Simulation summary

Q: What does r2SCAN give for tetragonal Ga2MoZr2 (P4/mbm)?
A: The color coordinate L* is 75, the a* is -2, the colour coordinate b* is -3 and the CIELAB chroma C* is 3.

Q: What does r2SCAN give for orthorhombic Zn3Mg8Ba3 (Immm)?
A: The color coordinate L* is 84, the a* is 3, the colour coordinate b* is 2 and the CIELAB chroma C* is 4.

Q: What does r2SCAN give for SrPd2GeSi (I4mm)?
A: The color coordinate L* is 78, the a* is 2, the colour coordinate b* is 22 and the CIELAB chroma C* is 22.

Task: estimate the r2SCAN result for cubic Fe4ZrMg (F-43m).
Answer: color coordinate L* 80, a* -1, colour coordinate b* 8 and CIELAB chroma C* 8

Task: estimate the r2SCAN+rVV10 result for CaBi2 (I41/amd).
Answer: color coordinate L* 83, a* 0.00, colour coordinate b* 5 and CIELAB chroma C* 5

Q: What does r2SCAN give for tetragonal AuPd4Mg5 (P4/mmm)?
A: The color coordinate L* is 85, the a* is 6, the colour coordinate b* is 3 and the CIELAB chroma C* is 7.

Q: What does r2SCAN give for trigonal ZnRh3Ta2 (P-3m1)?
A: The color coordinate L* is 75, the a* is 3, the colour coordinate b* is -2 and the CIELAB chroma C* is 4.

Q: What does r2SCAN give for orthorhombic Ga5Pd3La2 (Ibam)?
A: The color coordinate L* is 75, the a* is 2, the colour coordinate b* is 4 and the CIELAB chroma C* is 4.

Task: estimate the r2SCAN result for rhombohedral Au3Pd3Zr2 (R32).
Answer: color coordinate L* 79, a* -4, colour coordinate b* 11 and CIELAB chroma C* 11

Task: estimate the r2SCAN result for hexagonal Ni2Co3Y (P6/mmm).
Answer: color coordinate L* 82, a* -1, colour coordinate b* 0.00 and CIELAB chroma C* 1

Q: What does r2SCAN give for rhombohedral TaTi4Hf3N8 (R-3m)?
A: The color coordinate L* is 92, the a* is -2, the colour coordinate b* is 20 and the CIELAB chroma C* is 20.

Q: What does r2SCAN give for trigonal Au2Ag2CaBa (P-3m1)?
A: The color coordinate L* is 82, the a* is -3, the colour coordinate b* is 3 and the CIELAB chroma C* is 4.

Task: estimate the r2SCAN result for tetragonal SnIn5Mg4 (P4/mmm).
Answer: color coordinate L* 95, a* 1, colour coordinate b* 2 and CIELAB chroma C* 2

Q: What does r2SCAN give for Na2Pd3In (R-3m)?
A: The color coordinate L* is 80, the a* is 1, the colour coordinate b* is 0.00 and the CIELAB chroma C* is 1.

Task: estimate the r2SCAN result for tetragonal Ni5GeB (P4/mmm).
Answer: color coordinate L* 83, a* -2, colour coordinate b* 3 and CIELAB chroma C* 4

Task: estimate the r2SCAN result for trigonal Al2Pd3NiHf2 (P3m1).
Answer: color coordinate L* 68, a* -1, colour coordinate b* -7 and CIELAB chroma C* 7

Q: What does r2SCAN give for rhombohedral Al6ZnPdSr2 (R-3)?
A: The color coordinate L* is 81, the a* is 1, the colour coordinate b* is 0.00 and the CIELAB chroma C* is 1.

Task: estimate the r2SCAN result for tetragonal GaIr4Zr2Si3 (P-4m2).
Answer: color coordinate L* 74, a* 0.00, colour coordinate b* -2 and CIELAB chroma C* 2

Task: estimate the r2SCAN result for NbVC2 (R-3m).
Answer: color coordinate L* 73, a* 0.00, colour coordinate b* -2 and CIELAB chroma C* 2

Q: What does r2SCAN give for tetragonal Ni6GeAs (P4/mmm)?
A: The color coordinate L* is 85, the a* is 1, the colour coordinate b* is 9 and the CIELAB chroma C* is 9.

Task: estimate the r2SCAN result for monoclinic Zn2IrLa2 (C2/m).
Answer: color coordinate L* 75, a* 9, colour coordinate b* 3 and CIELAB chroma C* 9

Task: estimate the r2SCAN result for tetragonal Sn7ZnBa2 (P-4m2).
Answer: color coordinate L* 83, a* 2, colour coordinate b* -1 and CIELAB chroma C* 3

Task: estimate the r2SCAN result for tetragonal PtNi2Zr5 (I4/mcm).
Answer: color coordinate L* 79, a* 2, colour coordinate b* 4 and CIELAB chroma C* 4

Task: estimate the r2SCAN result for cubic ZnRh7 (Fm-3m).
Answer: color coordinate L* 92, a* 1, colour coordinate b* 5 and CIELAB chroma C* 5

Q: What does r2SCAN+rVV10 give for cubic Pb4Cs3Cl12 (Im-3)?
A: The color coordinate L* is 37, the a* is -5, the colour coordinate b* is 0.00 and the CIELAB chroma C* is 5.

Task: estimate the r2SCAN result for monoclinic Sc6Ge2SbTe3 (C2/m).
Answer: color coordinate L* 69, a* 3, colour coordinate b* 0.00 and CIELAB chroma C* 3

Task: estimate the r2SCAN result for orthorhombic PdSc3C4 (Immm).
Answer: color coordinate L* 73, a* -1, colour coordinate b* 12 and CIELAB chroma C* 12

Task: estimate the r2SCAN result for monoclinic Y4La3S8 (C2/m).
Answer: color coordinate L* 46, a* 19, colour coordinate b* 20 and CIELAB chroma C* 28

Q: What does r2SCAN give for orthorhombic In2Zn3La3 (Cmcm)?
A: The color coordinate L* is 80, the a* is 0.00, the colour coordinate b* is 1 and the CIELAB chroma C* is 1.

Task: estimate the r2SCAN result for monoclinic PdNiY4 (C2/c).
Answer: color coordinate L* 75, a* 2, colour coordinate b* 2 and CIELAB chroma C* 3

Q: What does r2SCAN give for orthorhombic CuNiHf (Cmcm)?
A: The color coordinate L* is 77, the a* is 0.00, the colour coordinate b* is -1 and the CIELAB chroma C* is 1.

Task: estimate the r2SCAN result for tetragonal ordered SrIn0.5Ga0.5 (P4/mmm).
Answer: color coordinate L* 79, a* 6, colour coordinate b* -7 and CIELAB chroma C* 9